Calculated properties

According to r2SCAN+rVV10, a free-standing (110)-cut membrane of rutile-structured TiO2 (P42/mnm) comprising 4 cationic layers (2 by 1 cell, each surface having taken up 2 HF for every 38 Å²) (remark: not checked against measurements) has a distance between cation planes 1 and 2, counting inward from the surface (average of top and bottom faces) of 3.258 Å and a distance between cation planes 2 and 3, counting inward from the surface (average of top and bottom faces) of 3.268 Å. At the r2SCAN+rVV10 level, a polar o-phase (Pca21) ZrO2 (101) film with 12 layers of metal ions and vacuum on both sides (polar c axis, F⁻ adsorption on the positive face and F-for-O substitution on the negative face, 1 of each per 37 Å² surface cell) (remark: not checked against measurements) shows an interlayer separation Δz between cation planes 1 and 2 (plane 1 at the positive polar surface) of 1.676 Å, an interlayer separation Δz between cation planes 2 and 3 (plane 1 at the positive polar surface) of 1.837 Å, an interlayer separation Δz between cation planes 3 and 4 (plane 1 at the positive polar surface) of 1.836 Å, an interlayer separation Δz between cation planes 4 and 5 (plane 1 at the positive polar surface) of 1.825 Å, an interlayer separation Δz between cation planes 5 and 6 (plane 1 at the positive polar surface) of 1.822 Å and an interlayer separation Δz between cation planes 6 and 7 (plane 1 at the positive polar surface) of 1.831 Å. According to r2SCAN+rVV10, a free-standing (101) film of 6 cation layers cut from tetragonal (P42/nmc) Hf0.5Zr0.5O2 (indexed on a 3.6 × 3.6 × 5.2 Å cell, Hf and Zr in alternate planes, 1×2 cell, bare) (remark: not checked against measurements) has a distance between cation planes 1 and 2, counting from the side with the higher vacuum potential of 2.901 Å, a distance between cation planes 2 and 3, counting from the side with the higher vacuum potential of 2.939 Å, a distance between cation planes 3 and 4, counting from the side with the higher vacuum potential of 2.940 Å, a distance between cation planes 4 and 5, counting from the side with the higher vacuum potential of 2.947 Å and a distance between cation planes 5 and 6, counting from the side with the higher vacuum potential of 2.904 Å. At the r2SCAN+rVV10 level, a β-Ga2O3 film (C2/m phase, (100) orientation, free-standing, 6 cation layers) (Miller indices referred to a 12.2 × 3.0 × 5.8 Å cell, clean surface) (remark: not checked against measurements) shows a distance between cation planes 1 and 2, counting inward from the surface (average of top and bottom faces) of 2.968 Å, a distance between cation planes 2 and 3, counting inward from the surface (average of top and bottom faces) of 2.942 Å and a distance between cation planes 3 and 4, counting inward from the surface (average of top and bottom faces) of 2.969 Å. According to r2SCAN+rVV10, an m-HfO2 (110) slab in vacuum (P21/c, 8 cation layers) (pristine surface, (2×1) cell) (remark: not checked against measurements) has a distance between cation planes 1 and 2, counting inward from the surface (average of top and bottom faces) of 1.256 Å, a distance between cation planes 2 and 3, counting inward from the surface (average of top and bottom faces) of 2.256 Å, a distance between cation planes 3 and 4, counting inward from the surface (average of top and bottom faces) of 1.427 Å and a distance between cation planes 4 and 5, counting inward from the surface (average of top and bottom faces) of 2.163 Å. According to r2SCAN+rVV10, a free-standing rock-salt (Fm-3m) AlN(110) slab with 3 cation layers (clean slab) (remark: not checked against measurements) has a distance between cation planes 1 and 2, counting inward from the surface (average of top and bottom faces) of 1.340 Å. At the r2SCAN+rVV10 level, a free-standing (110) film of 8 cation layers cut from cubic (fluorite, Fm-3m) CeO2 (with 4 H2O taken up on each face per 42 Å² cell) (remark: not checked against measurements) shows a distance between cation planes 1 and 2, counting inward from the surface (average of top and bottom faces) of 1.963 Å, a distance between cation planes 2 and 3, counting inward from the surface (average of top and bottom faces) of 1.896 Å, a distance between cation planes 3 and 4, counting inward from the surface (average of top and bottom faces) of 1.938 Å and a distance between cation planes 4 and 5, counting inward from the surface (average of top and bottom faces) of 1.906 Å. At the r2SCAN+rVV10 level, a free-standing (110) film of 4 cation layers cut from rutile (P42/mnm) GeO2 (bare) (remark: not checked against measurements) shows a distance between cation planes 1 and 2, counting inward from the surface (average of top and bottom faces) of 3.139 Å and a distance between cation planes 2 and 3, counting inward from the surface (average of top and bottom faces) of 3.136 Å. At the r2SCAN+rVV10 level, free-standing Al2O3(001) (θ parent phase, C2/m, thickness of 6 cation layers) (indexed on a 11.8 × 2.9 × 5.6 Å cell, 2×1 cell, with 1 × (O replaced by 2 F) on each face per 34 Å² cell) (remark: not checked against measurements) shows a distance between cation planes 1 and 2, counting inward from the surface (average of top and bottom faces) of 2.617 Å, a distance between cation planes 2 and 3, counting inward from the surface (average of top and bottom faces) of 2.841 Å and a distance between cation planes 3 and 4, counting inward from the surface (average of top and bottom faces) of 2.607 Å. According to r2SCAN+rVV10, a free-standing (100) film of 8 cation layers cut from body-centred tetragonal (P42/mnm) GaN (Miller indices referred to a 5.5 × 5.5 × 3.2 Å cell, clean surface) (remark: not checked against measurements) has a distance between cation planes 1 and 2, counting inward from the surface (average of top and bottom faces) of 2.620 Å, a distance between cation planes 2 and 3, counting inward from the surface (average of top and bottom faces) of 2.709 Å, a distance between cation planes 3 and 4, counting inward from the surface (average of top and bottom faces) of 2.727 Å and a distance between cation planes 4 and 5, counting inward from the surface (average of top and bottom faces) of 2.730 Å.